Simulation summary

C12H22O4Pb [P-1, #2] was studied in r²SCAN+rVV10 shifted to the HSE06 gap, where its refractive index at 589 nm for light polarized at 42° to a equals 1.66, its index of refraction at 589 nm for light polarized 47° from the c-axis equals 1.66 and its index of refraction at 589 nm for light polarized 45° from the c-axis equals 1.69.